{"compound": "Ru2IrCo3Ni2", "space_group": "Pmmm, no. 47", "method": "r2SCAN+rVV10", "remark": "doubtful: it includes the strain energy of another functional's geometry", "enthalpy of formation [eV atom⁻¹]": 0.1}
{"compound": "C4H7BrINS2", "space_group": "Cc, no. 9", "method": "r2SCAN+SOC", "remark": "doubtful: it includes the strain energy of another functional's geometry", "enthalpy of formation [eV atom⁻¹]": -0.2}
{"compound": "Nb2W3TiC6", "space_group": "P4mm", "method": "r2SCAN meta-GGA", "enthalpy of formation [eV atom⁻¹]": -0.3}
{"compound": "Ti2MoPd", "space_group": "P4/mmm, no. 123", "method": "MACE-MPA-0 (machine-learned potential)", "enthalpy of formation [eV atom⁻¹]": -0.4}
{"compound": "Ni5Cu4Ge2Sb", "space_group": "P3m1, no. 156", "method": "r2SCAN meta-GGA", "remark": "doubtful: it includes the strain energy of another functional's geometry", "enthalpy of formation [eV atom⁻¹]": 0.0}
{"compound": "CaO6Br2", "space_group": "C2/c, no. 15", "experiment": "CaO6Br2 (phase not stated): formation enthalpy = -0.7897 eV/atom (298 K)", "method": "r2SCAN+rVV10", "enthalpy of formation [eV atom⁻¹]": -0.8}
{"compound": "Pb2SnZnSe4", "space_group": "Pm, no. 6", "method": "DFT (PBEsol)", "enthalpy of formation [eV atom⁻¹]": -0.4}
{"compound": "Mg2AsBiO6", "space_group": "R3, no. 146", "method": "DFT (PBEsol)", "enthalpy of formation [eV atom⁻¹]": -1.9}
{"compound": "NbCu7", "space_group": "Fm-3m, no. 225", "method": "DFT-LDA", "remark": "doubtful: it includes the strain energy of another functional's geometry", "enthalpy of formation [eV atom⁻¹]": 0.3}
{"compound": "InSbSe2", "space_group": "C2/c, no. 15", "method": "DFT (PBEsol)", "enthalpy of formation [eV atom⁻¹]": -0.2}
{"compound": "SnBiTe3", "space_group": "R-3", "method": "r2SCAN meta-GGA", "remark": "doubtful: it includes the strain energy of another functional's geometry", "enthalpy of formation [eV atom⁻¹]": -0.2}
{"compound": "Ba2LuBiO6", "space_group": "Fm-3m, no. 225", "method": "PBEsol+D3(BJ)", "enthalpy of formation [eV atom⁻¹]": -2.7}
{"compound": "V2WMo2", "space_group": "R-3m, no. 166", "method": "HSE06 hybrid DFT", "enthalpy of formation [eV atom⁻¹]": -0.1}
{"compound": "InBiTe2", "space_group": "C2/c, no. 15", "method": "HSE06 hybrid DFT", "remark": "doubtful: it includes the strain energy of another functional's geometry", "enthalpy of formation [eV atom⁻¹]": -0.1}
{"compound": "Ti4FeC2N3", "space_group": "R3m, no. 160", "method": "revTPSS", "remark": "doubtful: it includes the strain energy of another functional's geometry", "enthalpy of formation [eV atom⁻¹]": -1.1}
{"compound": "FrKAlAgCl6", "space_group": "F-43m", "method": "PET-MAD-S 1.6 (machine-learned potential)", "enthalpy of formation [eV atom⁻¹]": -1.8}